compound; case; functional; remark; oxygen-17 quadrupolar coupling C_Q [MHz]; asymmetry parameter η of the electric field gradient tensor
amorphous InGaZnO4 of low density (5.24 g/cm³); "O atom (neighbours Zn at 1.92 Å (which has 3 O), Ga at 1.92 Å (4 O), Zn at 1.99 Å (4 O); 2.44 Å from the defect) at an O vacancy holding one H (charge +1; as H on metal; the missing O was bonded to 2 Ga and 1 Zn; nearest metals Ga at 1.8 Å, Ga at 2.1 Å, Zn at 2.7 Å, In at 3.6 Å and In at 3.9 Å)"; DFT-r2SCAN; "such values missed their lab check; a learned potential made the glass"; 3.66; 0.24